With r²SCAN + SOC, we obtain for hole transport in ordered Mg0.2Hg0.8Se (space group #119) (remark: The undoped crystal's own electrons and holes change the coefficient by 10 μV/K or more up to 10¹⁹ per cm³ at 300 K, up to 10²⁰ at 600 K and up to 10²⁰ at 900 K, and the second set's often at heavier doping and lower temperature too. Those values, of which some even have their sign reversed, hang on the gap, and on giving electrons and holes the same relaxation time. r2SCAN can close a real gap. HSE06 gives these bands a gap of 0.32 eV) a highest power factor over relaxation time (with a coefficient of at least 100 microvolt per K, 600 K) of 16 ×10¹⁰ W/(m K² s).